We ran DFT (LDA) on CrAgCs$_2$Cl$_6$ (P$\bar{3}$m1) (+2% uniaxial strain parallel to [11$\bar{2}$0]) and found that its volume is 25.9 Å³/atom. When Ag3In3SnSb (Pmm2) is calculated with DFT-PBEsol, the lattice constant a is 4.384 Å, the lattice constant b is 5.970 Å, the lattice constant c is 7.029 Å, the density is 8.200 g/cm³, the mean distance to the nearest neighbour is 2.895 Å and the shortest distance from Ag to its first shell of neighbours is 2.823 Å. We ran TPSS on NaAs (P2$_1$2$_1$2$_1$) (at 4 GPa) and found that its mean electron effective mass is 0.28 m_e. When Sc2NbVAl4Sb4 (C222) (+1.6% biaxial strain in the (010) plane) is calculated with MACE-MPA-0 (machine-learned potential), the volume is 20.2 Å³/atom.